First-principles data

- dissociative electron attachment to gas-phase AlH(vinyl) yielding C2H3⁻ and neutral AlH: B2GP-PLYP-D3(BJ)//ωB97X-D3(BJ) (remark: not checked against measurements) thermochemical threshold energy at 0 K 1.78 eV
- Br⁻ production by DEA to gas-phase TeBr(NH2) with Te(NH2) as the neutral fragment: B2GP-PLYP-D3(BJ)//ωB97X-D3(BJ) (remark: not checked against measurements) thermochemical threshold energy at 0 K -0.99 eV